Calculated properties

Formula & Space group & System & Theory & Remark & Result \\
\hline
CsSr$_2$O$_6$I & R3, no. 146 & - & r²SCAN & - & lattice constant a 6.122 Å; lattice constant c 16.68 Å; density 4.885 g/cm³; mean distance from Sr to its 6 nearest neighbours 2.549 Å \\
InAlTe$_3$ & R3m, no. 160 & - & HSE12 & doubtful: the result may have an error that comes from the set-up or the analysis & density of states within about 0.4 eV of the Fermi level 0.167 states/eV per atom \\
Sc4AlN3 & P63/mmc & - & HSE06 & - & density of states within about 0.4 eV of the Fermi level 0.181 states/eV per atom \\
La6AsP2Se3 & C2/m & neutral As interstitial, 36-atom cell, from the pure elements & r²SCAN & - & defect formation energy 1.9 eV \\
VSn$_3$S$_6$Se$_2$ & P2/m, no. 10 & In$_\text{Sn}$ (site 2 of 3), 1/6 substitution & HSE06+D3(BJ) & doubtful: it includes the strain energy of another functional's geometry & substitution energy 0.5 eV \\
PdGeBi & C2/m & (001) surface, 15.0 Å film & r²SCAN & - & density of states within about 0.2 eV of the Fermi level 0.417 states/eV per atom \\
Hf$_4$GaSnN$_2$(11-20) slab & P-6m2, no. 187 & 8.0 Å slab & HSE12s & - & calculated band gap 0.0 eV \\
LaCoNiAs2 & I-4m2 & - & HSE06 & doubtful: it includes the strain energy of another functional's geometry & energy of formation -0.9 eV per atom \\
In$_4$NPAs$_2$ & P-42m, no. 111 & V$_\text{As}^{×}$, calculated in a cell of 32 atoms & HSE12s & - & density of states within about 0.4 eV of the Fermi level 0.146 states/eV per atom \\
MnCo & P-3m1 & (10-10) surface, 4.2 Å film & AM05 & doubtful: it includes the strain energy of another functional's geometry & surface energy 3.4 J/m² \\
Yb$_3$AuIn$_3$Ge$_2$(10-10) slab & P-62m, no. 189 & 6.3 Å slab & GAM & doubtful: it includes the strain energy of another functional's geometry & surface energy 0.7 J/m² \\
Cs$_3$Cl$_2$Br & P-3m1, no. 164 & - & SCAN & - & calculated smallest direct gap 4.992 eV \\
LaRhSb$_2$(101) slab & P4/nmm, no. 129 & 12.0 Å slab & HSE06 & - & work function 4.1 eV \\
AgGaS2 & Pna21 & Sb substituting for S (site 2 of 2), 1 in 16 & LDA & - & calculated gap between filled and empty levels 0.134 eV \\
Pr2Pt2In & P4/mbm & (100) surface, 3.9 Å film & PBEsol+SOC & - & net moment 1.0 μB per atom \\
In$_3$AlAs$_2$Sb$_2$(11-20) slab & P3m1, no. 156 & 8.8 Å slab & LDA & doubtful: it includes the strain energy of another functional's geometry & surface energy 0.4 J/m² \\